Computed values

With r2SCAN, we obtain for CoAu2O5 (C2) an energetic preference for ferromagnetism over the lowest-lying alternative ordering of 14 meV per magnetic atom.